CH3CH(CH3)N adsorbed on Al-terminated NiAl(100)
functional: rev-vdW-DF2
remark: this method missed its lab check
formation energy (against CH4(g), NH3(g) and H2(g)): 0.91 eV